{"compound": "gaseous [CoCl2]2", "method": "PBE0-D3(BJ)", "remark": "a ground state's spin is unsure", "min. d(Co-Cl) (central atom–ligand) [Å]": 2.101, "longest Co–Cl distance from central atom to ligand [Å]": 2.276, "central Co atomic charge from intrinsic atomic orbitals [e]": 1.17, "QTAIM charge on the central Co [e]": 1.17, "internuclear distance between the central atoms [Å]": 3.103}
{"compound": "gaseous CoCl2(OH2)", "system": "name: aquadichlorocobalt", "method": "ωB97X-D3(BJ)", "smallest cobalt–chlorine internuclear separation (central atom to ligand) [Å]": 2.147, "longest Co–Cl distance from the central atom to a ligand [Å]": 2.157, "R_Co–O [Å]": 2.093, "angle between two Co–Cl bonds [degrees]": 161, "θ_min(Cl–Co–O) [degrees]": 97, "maximum Cl-Co-O angle [degrees]": 102}
{"compound": "gaseous CoCl2(PMe3)", "method": "PBE0-D3(BJ)", "remark": "a ground state's spin is unsure", "min. d(Co-Cl) (central atom–ligand) [Å]": 2.146, "longest Co–Cl distance from central atom to ligand [Å]": 2.162, "R(Co-P), central atom-ligand [Å]": 2.354, "central Co atomic charge from intrinsic atomic orbitals [e]": 1.08, "QTAIM charge on the central Co [e]": 1.04}
{"compound": "gaseous CoCl2(NH3)", "method": "PBE0-D3(BJ)", "min. d(Co-Cl) (central atom–ligand) [Å]": 2.140, "longest Co–Cl distance from central atom to ligand [Å]": 2.152, "R(Co-N), central atom-ligand [Å]": 2.070, "central Co atomic charge from intrinsic atomic orbitals [e]": 1.18, "QTAIM charge on the central Co [e]": 1.17}